Crystal	Symmetry	Case	measured	Theory	Remark	Result
orthorhombic CsPo	Pbam	(001) biaxial strain, ε = +1%	-	optB88-vdW	-	hole conductivity effective mass (directional harmonic mean) 0.606 mₑ
fluorite-type CoSi2	Fm-3m	-	Young's modulus = 160 GPa, C11 = 225 GPa (single crystal, 298 K, ultrasonic), C12 = 138 GPa (single crystal, 298 K, ultrasonic)	DFT-PBEsol	-	electronic DOS in a window of about ±0.2 eV centered on the Fermi energy 0.340 states/eV per atom; mean carrier speed at the Fermi energy 7.579 10⁵ m/s; shear modulus (VRH average) 73.33 GPa; Hill-averaged Young's modulus 195.5 GPa; elastic stiffness coefficient c11 262.8 GPa; elastic stiffness coefficient c12 160.9 GPa
rhombohedral MgAl₂SiO₆	R3	-	-	HSE06+BSE	-	refractive index at 589 nm including excitonic effects 1.808
rhombohedral SnCd₃SeTe₃	R3m	-	-	hybrid DFT (HSE06)	-	computed min. direct gap 1.802 eV
tetragonal CrIr₄	I4/m	-	-	DFT-PBEsol	-	lattice parameter a 5.990 Å; unit-cell edge length c 3.773 Å; density 20.14 g/cc; average nearest-neighbor distance ⟨dNN⟩ 2.638 Å
cubic Cu	Im3̄m	-	-	DFT (LDA)	-	electronic DOS in a window of about ±0.2 eV centered on the Fermi energy 0.298 states/eV per atom; mean carrier speed at the Fermi energy 11.08 10⁵ m/s; E − E_fcc 35.93 meV atom⁻¹
cubic AgCr₄MnSe₈	F4̄3m	-2.4% (001) biaxial strain, out-of-plane dimension fixed	-	hybrid DFT (HSE06)	-	largest local spin magnetic moment μ_spin 4.308 Bohr magnetons
orthorhombic RuSb	Pnma	+2.4% (010) biaxial strain, out-of-plane dimension fixed	-	DFT (r2SCAN)	-	electronic DOS in a window of about ±0.2 eV centered on the Fermi energy 0.911 states/eV per atom; strain energy per atom 21.83 meV atom⁻¹; mean in-plane stress (negative in compression) 7.639 GPa
tetragonal MnFe₂Al	P4/mmm	at the lattice parameters of MnFe₂Ga	-	DFT (r2SCAN)	doubtful	element-resolved orbital moment for the most magnetic element 0.008 Bohr magnetons
trigonal CrSeS	P3m1	-	-	rev-vdW-DF2	-	electronic DOS in a window of about ±0.2 eV centered on the Fermi energy 0.588 states/eV per atom; mean carrier speed at the Fermi energy 3.252 10⁵ m/s; spin polarization P close to the Fermi level 76.49 %; shear modulus (VRH average) 27.35 GPa; Hill-averaged Young's modulus 69.01 GPa; elastic stiffness coefficient c11 121.3 GPa
monoclinic Zr₃SSe₅	Cm	-	-	rev-vdW-DF2	doubtful: the gap is so narrow that the bands may be inverted	hole conductivity effective mass (directional harmonic mean) 0.325 mₑ
rhombohedral ZnAlAsSe	R3m	-	-	PET-OMat-S (machine-learned potential)	without LO-TO splitting	highest-frequency Γ mode without LO–TO splitting 353 cm-1
hexagonal GeHF₃	P6₃	pressure: 8 GPa	-	HSE06+D3	-	lattice parameter a 5.388 Å; unit-cell edge length c 4.194 Å; density 4.114 g/cc; average nearest-neighbor distance ⟨dNN⟩ 1.618 Å; avg. 1NN shell distance (Ge site) 1.459 Å
monoclinic GePtS₃Se	Pm	-	-	SCAN+rVV10	-	conduction-band effective mass 0.80 mₑ
cubic CoPt₃	Pm3̄m	(110) biaxial strain, ε = +1%	-	PET-OMat-S (machine-learned potential)	-	strain energy per atom 3.146 meV atom⁻¹; mean in-plane stress (negative in compression) 3.434 GPa
Ga8P7Sb	I-42m	-	-	TPSS	-	conduction-band effective mass 0.15 mₑ